First-principles data

Crystal  Symmetry  Case  Method  Remark  Result
AlGa3In4P8  P-4m2, No. 115  -  GGA-PBEsol  doubtful  extinction coefficient at 589 nm 0.373; refractive index at 193 nm 1.197
Al6NiTi  C2, No. 5  -2.4% uniaxial strain along [100]  MEAM (force field)  -  volume 15.1 Å³ per atom
Ca2Ni2Cu  Immm  -  GGA-PBEsol  -  density of states within about 0.2 eV of the Fermi level 0.499 states/eV per atom; shear modulus (Hill average) 34.15 GPa; Young's modulus (Hill average) 88.50 GPa; Poisson's ratio (Hill average) 0.296; longitudinal speed of sound in a polycrystal 4.910 km/s; transverse speed of sound in a polycrystal 2.645 km/s
Cd3SnS4  Pm, No. 6  -  PET-OMat-S (machine-learned potential)  -  volume 27.5 Å³ per atom